Calculations on monoclinic Pb2 Se3 in C2/c with DFT-PBEsol (remark: doubtful: the gap is so narrow that the bands may be inverted) yield a harmonic mean of the directional hole effective masses of 0.327 m_0. Calculations on Ta2NbN3 in P-6 (+1.5% biaxial strain in the (0001) plane) with LAK yield a density of states N(E) averaged over approximately E_F ± 0.2 eV of 0.090 states/eV per atom. Calculations on rhombohedral Ag1 Mo1 in R-3m with r2SCAN+SOC yield a density of states N(E) averaged over approximately E_F ± 0.2 eV of 0.744 states/eV per atom. With hybrid DFT (HSE06), we obtain for tetragonal Hf1 Sb1 V1 in I4/mmm (+1% biaxial strain parallel to (110)) a volume per atom of 19.3 Å^3/atom. Calculations on tetragonal Hf1 N1 Ti1 in P4/nmm with PBEsol+DMFT yield a largest screened d-shell local moment in the paramagnetic phase of 0.158 Bohr magnetons, a maximum short-time (τ = 0) d-shell moment of 1.613 Bohr magnetons and a quasiparticle mass renormalization of 1.182. With HSE06+D3(BJ), we obtain for C12H18Cd2Cl4N6Te2 in P-1 (remark: doubtful) a harmonic mean of the directional hole effective masses of 1.423 m_0. Calculations on orthorhombic S2 Sc3 Si1 in Immm (-1% biaxial strain parallel to (001)) with hybrid DFT (HSE06) yield a theoretical energy band gap of 0.00 eV. With DFT (r2SCAN), we obtain for a 2D sheet of titanium disulfide (using the HfS2 cell parameters) a CBM depth below vacuum of 5.77 eV.